Simulation summary

Task: estimate the LAK on r2SCAN geometries result for an In atom (bonded to 5 O; 2.69 Å from the defect) at interstitial H (charge +1; as a hydroxyl; nearest metals Ga at 2.5 Å, In at 2.7 Å, In at 2.8 Å, Ga at 3.1 Å and In at 3.1 Å) in amorphous InGaZnO4 (remark: such values missed their lab check, which had only other elements; a learned potential made the glass).
Answer: ¹¹⁵In quadrupole coupling C_Q (eQV_zz/h) -148 MHz